DFT results

Compound & Space group & System & Theory & Result \\
\hline
cubic CoFeTaTi & F-43m, cubic & - & PBEsol & magnetic moment per atom 0.4 Bohr magnetons per atom \\
WV2MoSe8 & Cm & -0.8% biaxial strain in the (100) plane & rev-vdW-DF2 & electronic DOS in a window of about ±0.4 eV centered on the Fermi energy 0.456 states/eV per atom; strain energy 1.552 meV atom⁻¹; average in-plane normal stress (+ tensile, − compressive) -1.611 GPa \\